Simulation summary

dysprosium cobalt aluminum sulfide (Dy3CoAlS7) (#173) / DFT-r2SCAN / maximum atomic-sphere spin moment excluding 4f moments 2.42 μB / stabilization energy of the best altermagnetic state over the best competing magnetic state -20 meV per magnetic atom
Nd5Fe2B6 (R-3m) / DFT-r2SCAN / maximum atomic-sphere spin moment excluding 4f moments 1.73 μB
LiSm2OsO6 (P21/c) / DFT-r2SCAN / maximum atomic-sphere spin moment excluding 4f moments 1.34 μB / stabilization energy of the best altermagnetic state over the best competing magnetic state -1.0 meV per magnetic atom
Pr-Co-Ga compound PrCoGa (#62) / DFT-r2SCAN / maximum atomic-sphere spin moment excluding 4f moments 1.59 μB / stabilization energy of the best altermagnetic state over the best competing magnetic state -9.1 meV per magnetic atom
sodium praseodymium osmium oxide (NaPr2OsO6) (#14) / DFT-r2SCAN / maximum atomic-sphere spin moment excluding 4f moments 1.37 μB / stabilization energy of the best altermagnetic state over the best competing magnetic state -0.6 meV per magnetic atom
Pm6IrO12 (R-3) / DFT-r2SCAN / maximum atomic-sphere spin moment excluding 4f moments 1.23 μB
NaSmCoWO6 (P21) / r2SCAN+U / maximum atomic-sphere spin moment excluding 4f moments 2.61 μB / stabilization energy of the best altermagnetic state over the best competing magnetic state -3.1 meV per magnetic atom
terbium manganese bromide (Tb7MnBr12) (#148) / r2SCAN+rVV10 / maximum atomic-sphere spin moment excluding 4f moments 2.85 μB
T′-neodymium cuprate / r2SCAN+U / maximum atomic-sphere spin moment excluding 4f moments 0.56 μB
dysprosium manganese germanide (DyMn2Ge2) (#139) / DFT-r2SCAN / maximum atomic-sphere spin moment excluding 4f moments 3.51 μB
Sm3Mn4Sn4 (Immm) / DFT-r2SCAN / maximum atomic-sphere spin moment excluding 4f moments 3.95 μB / stabilization energy of the best altermagnetic state over the best competing magnetic state -99 meV per magnetic atom
neodymium iron phosphide (Nd2Fe12P7) (#174) / DFT-r2SCAN / maximum atomic-sphere spin moment excluding 4f moments 2.88 μB